GaAlNAs (R3m), Te substituting for As, 1 in 7 by GGA-PBE => cell length a 3.673 Å, c-axis length 18.12 Å, ⟨dNN⟩ (dopant site, 4-fold coordination) 2.596 Å, relative variation of the volume per atom 2.954 %